Calculated properties

* γ′-tetracobalt nitride: PBEsol ΔHf 0.03 eV per atom
* Hf2TiTe6 in P-3m1: r2SCAN+D3(BJ) ΔHf -0.92 eV per atom